First-principles data

## clean AlSb(110) surface, reaction Zn(C2H5)2(g) → ZnC2H5* + C2H5* (dissociative adsorption; ZnC2H5 goes to the Sb atom and C2H5 to the Al atom) at two bonded surface atoms (bare Al and bare Sb), 1.61 nm² simulation cell
r2SCAN+rVV10 results
d(Zn-Sb) of the new bond, product: 2.52 Å
d(C-Al) of the new bond, product: 1.97 Å